Simulation summary

CdHgSTe in P3m1, -0.5% uniaxial strain along [0001] by PBE+D3(BJ) => min. optical phonon freq. at Γ (imag. as negative) 17.72 cm-1
CuPt-ordered InGaSb2, at 4 GPa by DFT-PBEsol => min. optical phonon freq. at Γ (imag. as negative) 25.44 cm-1
BaSnHf2O6 in P4/mmm by DFT-PBE => min. optical phonon freq. at Γ (imag. as negative) -125.9 cm-1
Mg2TiMnO6 in P4/mmm by PET-OMat-S (machine-learned potential) (remark: not the ground state) => min. optical phonon freq. at Γ (imag. as negative) -236.1 cm-1
ω-Zr in P6/mmm by DFT-PBEsol => min. optical phonon freq. at Γ (imag. as negative) 67.63 cm-1
trigonal Te, +2% biaxial strain in the (0001) plane, other dimensions held by PBE+D4 => min. optical phonon freq. at Γ (imag. as negative) 81.15 cm-1
InGaTe2 in P63mc by PET-OMAD-S+D3(BJ) (machine-learned potential) => min. optical phonon freq. at Γ (imag. as negative) 22.52 cm-1
InAl2P2As in Imm2 by GFN1-xTB (tight binding) => min. optical phonon freq. at Γ (imag. as negative) 51.01 cm-1
AlB2-type HfB2 in P6/mmm by DFT-PBEsol => min. optical phonon freq. at Γ (imag. as negative) 451.4 cm-1
ZnReS4 in P2/m by PET-OMat-S (machine-learned potential) => min. optical phonon freq. at Γ (imag. as negative) 74.87 cm-1
KScF4 in I-4m2 by DFT-PBEsol => min. optical phonon freq. at Γ (imag. as negative) -145.0 cm-1
TlLi2CuS2 in P-6m2 by PET-OMAD-S (machine-learned potential) => min. optical phonon freq. at Γ (imag. as negative) -147.9 cm-1
MgGeN2 in P3m1, -1.5% biaxial strain in the (0001) plane by PBE+D3(BJ) => min. optical phonon freq. at Γ (imag. as negative) 150.1 cm-1
W3Mo5N8 in P-3m1 by PET-OMat-S (machine-learned potential) => min. optical phonon freq. at Γ (imag. as negative) 56.89 cm-1
RbN2 in I4/mmm, +1.5% biaxial strain in the (100) plane by DFT-r2SCAN => min. optical phonon freq. at Γ (imag. as negative) 170.7 cm-1
CdZnO2 in Pmc21 by PBE+D3(BJ) => min. optical phonon freq. at Γ (imag. as negative) 29.42 cm-1